Simulation summary

crystal  theory  remark  result
the reaction CH3N(C)CH2CCH* → CH3N(C)CH2C* + CH* on Ni(111)  harmonic transition-state theory on RPBE//rev-vdW-DF2  -  decadic logarithm of the forward rate coefficient in s⁻¹ at 200 °C 0.5; decadic logarithm of the forward rate coefficient in s⁻¹ at 300 °C 2.6; decadic logarithm of the forward rate coefficient in s⁻¹ at 400 °C 4.2; log10 k_b (s⁻¹ per site, unit coverages) at 300 °C 5.9
SiClI_ad → SiCl_ad + I_ad on TiSi₂(021) (C49 phase, Si termination, axes b > c > a)  rev-vdW-DF2  not checked against measurements  surface reaction energy ΔE, each adsorbate in its own cell -0.85 eV